Calculated properties

## Hg2Cd4SSe5 (space group R3, rhombohedral), neutral cadmium vacancy (site 1 of 2), 24-atom cell, from the pure elements
PBEsol results
defect formation energy: 3.21 eV